Simulation summary

Task: estimate the PBE0-D3(BJ)//ωB97X-D3(BJ) result for the gas-phase ion-pair formation e⁻ + PHMe → PMe⁺ + H⁻ + e⁻ (remark: not checked against measurements).
Answer: thermochemical threshold energy at 0 K 11.42 eV

Q: What does r²SCAN-D4//ωB97X-D3(BJ) give for the gas-phase dissociative electron attachment e⁻ + MoH2Cl2 → MoH2Cl + Cl⁻ (remark: not checked against measurements)?
A: The thermochemical threshold energy at 0 K is 0.53 eV.

Task: estimate the CCSD(T)//ωB97X-D3(BJ) result for the gas-phase dissociative ionization e⁻ + CrCl4 → CrCl3⁺ + Cl + 2 e⁻ (remark: not checked against measurements; some of this molecule's thresholds have a large triples correction).
Answer: thermochemical threshold energy at 0 K 12.62 eV

Q: What does B2GP-PLYP-D3(BJ)//ωB97X-D3(BJ) give for the gas-phase dissociative electron attachment e⁻ + ZnEt(NCO) → Zn(NCO)⁻ + C2H5 (remark: not checked against measurements)?
A: The thermochemical threshold energy at 0 K is 0.80 eV.

Task: estimate the B2GP-PLYP-D3(BJ)//ωB97X-D3(BJ) result for C2H3⁻ formation by dissociative electron capture in gaseous SiH3(vinyl) with loss of neutral SiH3 (remark: not checked against measurements).
Answer: thermochemical threshold energy at 0 K 3.46 eV

Task: estimate the ωB97M-V//ωB97X-D3(BJ) result for the reaction SnCl2(AsH3)(g) + e⁻ → SnCl(AsH3)⁻(g, weakly bound fragment complex) + Cl(g) (remark: not checked against measurements).
Answer: thermochemical threshold energy at 0 K 2.75 eV

Task: estimate the PBE0-D3(BJ)//ωB97X-D3(BJ) result for the gas-phase dissociative electron attachment e⁻ + SnMe3(acac) → SnMe3⁻ + acac (acac: acetylacetonato) (remark: not checked against measurements).
Answer: thermochemical threshold energy at 0 K 1.67 eV

Task: estimate the CCSD(T)//ωB97X-D3(BJ) result for the process WO2F(g) + e⁻ → WO2(g) + F⁺(g) + 2e⁻ (remark: not checked against measurements; some of this molecule's thresholds have a large triples correction).
Answer: thermochemical threshold energy at 0 K 23.47 eV